According to DD-r2SCAN, a F–Ti defect pair (F_O–Ti_Hf) in monoclinic HfO2 (3-fold Hf-coordinated O site, mean distance 2.08 Å, total magnetic moment 1 μB for q = 0 and 2 μB for q = -1) (remark: the host also self-traps holes; such values missed their lab check) has a vertical emission energy if radiative (hole capture at charge -1) of 4.25 eV and a vertical photoionization energy (hole release from charge 0) of 6.26 eV. At the r2SCAN meta-GGA level, a Pt–F defect pair (Pt_Si–F_i) in Si (total magnetization (μB): 1 for q = 0, 0 for q = -1, metastable minimum for q = 0) (remark: such energies were too low in their lab check) shows a vertical emission energy if radiative (electron capture at charge 0) of 0.31 eV, a vertical photoionization energy (electron release from charge -1) of 0.52 eV, a vertical emission energy if radiative (hole capture at charge -1) of 0.25 eV and a vertical photoionization energy (hole release from charge 0) of 0.46 eV. According to DD-r2SCAN, Bi substituting for Y (Bi_Y) in cubic Y2O3 (Y site with 6 O ligands, mean bond length 2.28 Å, net spin moment 1 μB when the charge is -1 and 0 μB when it is -2, metastable geometry at charge -1) (remark: one charge is never the lowest (negative U); the host also self-traps holes; such values missed their lab check) has a vertical emission energy if radiative (hole capture at charge -2) of 4.01 eV and a vertical photoionization energy (hole release from charge -1) of 6.39 eV. At the HSE06 hybrid DFT level, Co substituting for Si (Co_Si) in β-SiC (total magnetization (μB): 1 for q = 0, 2 for q = -1, metastable minimum for q = -1) (remark: such energies were too low in their lab check) shows a vertical emission energy if radiative (electron capture at charge 0) of 0.49 eV, a vertical photoionization energy (electron release from charge -1) of 1.16 eV, a vertical emission energy if radiative (hole capture at charge -1) of 1.06 eV and a vertical photoionization energy (hole release from charge 0) of 1.73 eV. At the HISS level, Os substituting for Ga (Os_Ga) in beta-Ga2O3 (6-fold O-coordinated Ga site, mean distance 2.00 Å, total magnetic moment 3 μB for q = +2 and 2 μB for q = +1) (remark: such values missed their lab check) shows a vertical emission energy if radiative (electron capture at charge +2) of 2.09 eV and a vertical photoionization energy (electron release from charge +1) of 4.00 eV. According to DD-r2SCAN, In substituting for Al (In_Al) in α-Al2O3 (spin-polarized, total moment 1 μB at charge state +1 and 0 μB at charge state 0) (remark: such values missed their lab check) has a vertical emission energy if radiative (electron capture at charge +1) of 7.34 eV and a vertical photoionization energy (hole release from charge +1) of 2.81 eV. At the DD-r2SCAN level, Cr substituting for Ti (Cr_Ti) in anatase (TiO2) (spin-polarized, total moment 2 μB at charge state +2 and 1 μB at charge state +1) (remark: the same atoms are lower as another defect; the spin is unsure; such values missed their lab check) shows a vertical emission energy if radiative (electron capture at charge +2) of 1.68 eV. At the HISS level, a B–vacancy defect pair (B_Al–v_N) in AlN (spin-polarized, total moment 1 μB at charge state +2 and 0 μB at charge state +1) (remark: such values missed their lab check) shows a vertical emission energy if radiative (electron capture at charge +2) of 3.34 eV, a vertical photoionization energy (electron release from charge +1) of 5.85 eV, a vertical emission energy if radiative (hole capture at charge +1) of 0.77 eV and a vertical photoionization energy (hole release from charge +2) of 3.28 eV. According to DD-r2SCAN, C on Si's site next to interstitial H in α-quartz SiO2 (space group P3221) (net spin 1 μB at charge 0 and 0 μB at charge -1, in a metastable form at charge 0) (remark: one charge is never the lowest (negative U); such values missed their lab check) has a vertical emission energy if radiative (electron capture at charge 0) of 0.87 eV, a vertical photoionization energy (electron release from charge -1) of 6.68 eV, a vertical emission energy if radiative (hole capture at charge -1) of 3.90 eV and a vertical photoionization energy (hole release from charge 0) of 9.71 eV. At the r2SCAN meta-GGA level, B on C's site next to a vacancy of C in C (space group Fd-3m) (net spin 2 μB at charge -1 and 1 μB at charge -2) (remark: the pair isn't bound at some charges; such energies were too low in their lab check) shows a vertical emission energy if radiative (electron capture at charge -1) of 0.44 eV, a vertical photoionization energy (electron release from charge -2) of 0.76 eV, a vertical emission energy if radiative (hole capture at charge -2) of 3.60 eV and a vertical photoionization energy (hole release from charge -1) of 3.92 eV. At the HSE06 hybrid DFT level, a Cd–Mg defect pair (Cd_Ga–Mg_Ga) in GaN (spin-polarized, total moment 1 μB at charge state -1 and 0 μB at charge state -2) (remark: the pair isn't bound at some charges; such energies were too low in their lab check) shows a vertical emission energy if radiative (electron capture at charge -1) of 1.56 eV, a vertical photoionization energy (electron release from charge -2) of 2.50 eV, a vertical emission energy if radiative (hole capture at charge -2) of 0.71 eV and a vertical photoionization energy (hole release from charge -1) of 1.65 eV. At the r2SCAN meta-GGA level, S on O's site in HfZrO4 (space group Pc) (on the O site with 2 Hf + 1 Zr neighbours at a mean 2.11 Å, net spin 1 μB at charge +3 and 0 μB at charge +2, in a metastable form at charge +2) (remark: one charge is never the lowest (negative U); such energies were too low in their lab check) shows a vertical emission energy if radiative (electron capture at charge +3) of 2.84 eV.